Calculated properties

Crystal & Theory & ΔH_f [eV per atom] \\
\hline
stannite-type Cu2ZnGeTe4 & r2SCAN+rVV10 & -0.2 \\